Computed values

Task: estimate the PET-OMAD-S (machine-learned potential) result for cubic LiMgPtSb (F-43m, #216).
Answer: energy of formation -0.61 eV/atom

Task: estimate the RPA@r2SCAN result for orthorhombic SiSnO4 (Cmmm, #65).
Answer: energy of formation -2.30 eV/atom

Q: What does vdW-DF3-opt1 give for triclinic SrB2SiS6 (P1, #1)?
A: The energy of formation is -1.02 eV/atom.

Q: What does SCAN+rVV10 give for CaRuNiO6 (P312)?
A: The energy of formation is -1.58 eV/atom.

Q: What does PET-MAD-S 1.6 (machine-learned potential) give for Ta4Pd (I4/mmm)?
A: The energy of formation is -0.11 eV/atom.

Q: What does optB88-vdW give for monoclinic BaSrSc2S6 (Cm, #8)?
A: The energy of formation is -2.02 eV/atom.

Q: What does HSE give for hexagonal Ti4C2AsP (P-6m2, #187) (remark: doubtful: it includes the strain energy of another functional's geometry)?
A: The energy of formation is -1.10 eV/atom.

Task: estimate the r²SCAN result for tetragonal RuAl3 (P42/mnm, #136).
Answer: energy of formation -0.52 eV/atom

Task: estimate the HSE result for hexagonal YZn3N3 (P63/mmc, #194).
Answer: energy of formation -0.52 eV/atom

Q: What does rev-vdW-DF2 give for Hf5TiS6 (P-62m) (remark: doubtful: it includes the strain energy of another functional's geometry)?
A: The energy of formation is -1.75 eV/atom.

Q: What does r²SCAN give for hexagonal TaNiGe (P-62m, #189)?
A: The energy of formation is -0.36 eV/atom.

Q: What does GGA-PBEsol give for NaGaTe2 (P-3m1)?
A: The energy of formation is -0.44 eV/atom.